First-principles data

compound  space group  system  theory  average DOS within approximately ±0.4 eV of the Fermi level [states/eV per atom]
cubic Mn  Fm-3m  chromium on a lattice site (Cr_Mn), 1 in 27  HSE03  0.781